Computed values

Compound & Space group & Functional & Reflectivity at 450 nm [%] & Reflectivity at 550 nm [%] & Reflectivity at 633 nm [%] & Reflectivity at 650 nm [%] \\
\hline
Mn12Nd & #119 & r2SCAN meta-GGA & 47 & 46 & 50 & 50 \\
AgCu7 & #123 & r2SCAN meta-GGA & 58 & 67 & 73 & 75 \\
MgRh4Y5 & #123 & r2SCAN meta-GGA & 39 & 41 & 52 & 54 \\
IrMoTa6 & #139 & r2SCAN meta-GGA & 53 & 54 & 57 & 58 \\
Al5La6Mg & #65 & r2SCAN meta-GGA & 68 & 58 & 57 & 58 \\
Au2InGa3 & P-4m2 & r2SCAN meta-GGA & 76 & 68 & 63 & 62 \\
B2CoCr2 & #65 & r2SCAN meta-GGA & 51 & 53 & 53 & 53 \\
PtRhSi2Y & #119 & r2SCAN meta-GGA & 41 & 54 & 55 & 57 \\
In2Ni8Sb & #12 & r2SCAN meta-GGA & 43 & 53 & 59 & 60 \\
Ba2SnBr & C2/m & r2SCAN+rVV10 & 35 & 33 & 33 & 33 \\
GaMnNi2 & #139 & r2SCAN meta-GGA & 44 & 49 & 46 & 47 \\
Cu2Pt5Y3 & #127 & r2SCAN meta-GGA & 52 & 57 & 62 & 63 \\
In3Ir2Y2Zr & #38 & r2SCAN meta-GGA & 51 & 55 & 56 & 56 \\
CaGeIr & #14 & r2SCAN meta-GGA & 45 & 43 & 48 & 49 \\
NiZn2Zr & #216 & r2SCAN meta-GGA & 45 & 42 & 51 & 53 \\
CaAg6Al6 & Immm & r2SCAN meta-GGA & 67 & 67 & 68 & 69 \\
Al8NiZr2 & #123 & r2SCAN meta-GGA & 51 & 50 & 48 & 48 \\
Ag3CaZn & #107 & r2SCAN meta-GGA & 77 & 80 & 80 & 80 \\
AuInZr2 & #123 & r2SCAN meta-GGA & 44 & 45 & 47 & 49 \\
CuRu3Sc4 & #123 & r2SCAN meta-GGA & 41 & 46 & 52 & 52 \\
AuPdScSn & #216 & r2SCAN meta-GGA & 33 & 53 & 62 & 65 \\
Ag6CaY & #12 & r2SCAN meta-GGA & 57 & 58 & 63 & 65 \\
Cr2MnV & #216 & r2SCAN meta-GGA & 54 & 57 & 54 & 53 \\
Ni3Al15Ge4 & Im-3m & r2SCAN meta-GGA & 64 & 63 & 65 & 64 \\